Simulation summary

With DFT (r2SCAN), we obtain for Rh3GaBi2(0001) in P-62m, no. 189 a work function Φ of 4.2 eV.
Calculations on Be2SiO4 in I-42d, no. 122 (temperature: 300) with Boltzmann equation in r2SCAN yield a lattice thermal conductivity (κ_xx + κ_yy + κ_zz)/3 at 300 K in r2SCAN of 85.2 W/m·K, a minimum principal component of κ_ph(300 K) from the BTE at the r²SCAN level of 84.29 W/m·K, a highest-to-lowest directional ratio of lattice thermal conductivity κ_l at 300 K obtained by solving the BTE with r2SCAN force constants of 1.02, a mean relative spectral width of the phonon modes at 300 K from Boltzmann transport theory at the r²SCAN level of 0.31 % and a relative coherence contribution to the lattice thermal conductivity at 300 K (BTE, r2SCAN) of 0.73 %.
With hybrid DFT (HSE06), we obtain for Mg2HgCdS4 in I-42m a calculated minimum direct band gap of 2.59 eV.
Calculations on LiSbO3 in Pnna, no. 52 with DFT (r2SCAN) yield an E_f of -1.9 eV per atom.
Calculations on CsNiO2 in P1, no. 1 with r2SCAN+U yield a max. atomic moment of 1.78 μB, a magnetic polarization J of 0.03 T and an energetic preference for ferromagnetism over the lowest-lying alternative ordering of -79.3 meV per magnetic atom.
Calculations on PtI2 in Cmce, no. 64 with hybrid DFT (HSE06) yield a calculated minimum direct band gap of 0.49 eV and a calculated E_gap with SO coupling of 0.43 eV.
Calculations on Nb3CAs(130) in Cmcm, no. 63 with DFT-PBEsol yield a work function Φ of 4.1 eV.
With DFT (r2SCAN), we obtain for SnWO4 in Pnna a r2SCAN Boltzmann-transport lattice thermal conductivity κ_l along the best-conducting direction at 300 K of 1.80 W/m·K.
Calculations on CsTi2SbO6 in P63 with DFT (r2SCAN) yield a calculated minimum direct band gap of 3.50 eV.
Calculations on MgIn2N2 in R-3m, no. 166 with r2SCAN+rVV10 yield a ρ of 6.50 g/cc, an E_hull (compound itself excluded from the hull) of 0 meV/atom and an E_coh of 3.74 eV per atom.
With r2SCAN+rVV10, we obtain for MgS in P6_3/mmc, no. 194 an E_f of -1.6 eV per atom. In experiments on MgS (niningerite, Fm-3m), the formation enthalpy is -348 kJ/mol (298.15 K).
Calculations on Cu2HgSiTe2Se2 in C2 with r2SCAN+rVV10 yield a compression modulus of 62 GPa.
With r2SCAN+DMFT at 600 K with no U on the anions and a fixed double counting, we obtain for SrFeCuAs2 in Cccm (double counting: fixed, bands: r2scan, kelvin: 600, wavelength: 5000) an energy gap of the paramagnetic phase in the DMFT optical-response calculation of 0.0 eV, a 5000 nm optical reflectivity within DMFT of 77 %, an optical absorption coefficient α at λ = 5000 nm (DMFT) of 18.8 per μm, an optical spectral weight ratio SW_DMFT/SW_band (0.5 eV cutoff) of 106 %, a share of incident solar energy absorbed by a flat surface in DMFT of 53 % and a T_vis of a 10 nm metal film from DMFT of 41 %.
Calculations on PaSn4 in P4/mmm, no. 123 with DFT-PBEsol yield an E_f of -0.3 eV per atom.
With r2SCAN+U, we obtain for ZnNiGe2O6 in R3, no. 146 (temperature: 300) a four-phonon contribution to the total scattering rate of heat-carrying phonons at 300 K (BTE, r2SCAN+U) of 6.7 %, a thermal-conductivity-weighted median phonon mean free path Λ_50 at 300 K (Boltzmann transport, r2SCAN with Hubbard U) of 75.5 nm and an increase in κ_L for isotopically pure versus natural material at 300 K in r2SCAN+U of 2.0 %.
With DFT (r2SCAN), we obtain for BiCu3S4 in Pmn2_1, no. 31 a ρ of 5.44 g/cc, an E_hull (compound itself excluded from the hull) of 39 meV/atom, an E_coh of 3.51 eV per atom and a density of states at the Fermi energy of 0.78 per eV per atom.